First-principles data

r²SCAN+rVV10 predicts that Mn2Zn3Sb4 in P3m1, trigonal has a largest local moment of 4.22 μB and a spin polarization ratio at the Fermi energy (absolute value) of 4 %.
r2SCAN gives LaMoGa in P4/nmm, tetragonal a largest local moment of 0.19 μB, a spontaneous magnetization of 0.00 T, a spin polarization ratio at the Fermi energy (absolute value) of 0.00 % and an energy of the lowest non-ferromagnetic order relative to the ferromagnetic state of -5 meV per magnetic atom.
r²SCAN+U gives CsCeCl3 in Pnma a largest local moment of 1.53 μB, a spontaneous magnetization of 0.13 T, a spin polarization ratio at the Fermi energy (absolute value) of 100 % and an energy of the lowest non-ferromagnetic order relative to the ferromagnetic state of 26 meV per magnetic atom.
r2SCAN predicts that K5SiN3 in P-1, triclinic (remark: the magnetic order is undecided) has a largest local moment of 0.18 μB, a spontaneous magnetization of 0.02 T and a spin polarization ratio at the Fermi energy (absolute value) of 22 %.
r²SCAN+U+rVV10 predicts that Bi2Co2O5 in Iba2, orthorhombic has a largest local moment of 2.44 μB, a spontaneous magnetization of 0.00 T and an energy of the lowest non-ferromagnetic order relative to the ferromagnetic state of -50 meV per magnetic atom.
r2SCAN predicts that TiV6CrRu8 in Pm-3m, cubic has a largest local moment of 2.81 μB, a spontaneous magnetization of 0.36 T, a spin polarization ratio at the Fermi energy (absolute value) of 62 % and an energy of the lowest non-ferromagnetic order relative to the ferromagnetic state of 19 meV per magnetic atom.
r²SCAN+rVV10 gives RuNF2 in P2/m, monoclinic (remark: the magnetic order is undecided) a largest local moment of 0.14 μB, a spontaneous magnetization of 0.02 T and a spin polarization ratio at the Fermi energy (absolute value) of 75 %.
r2SCAN predicts that Zr6CoIn2 in P-62m, hexagonal (remark: the magnetic order is undecided) has a largest local moment of 0.14 μB, a spontaneous magnetization of 0.10 T and a spin polarization ratio at the Fermi energy (absolute value) of 7 %.